First-principles data

## rhombohedral InGa<sub>3</sub>N<sub>4</sub> (space group R3m, no. 160)
DFT-LDA results
effective mass of electrons: 0.08 m0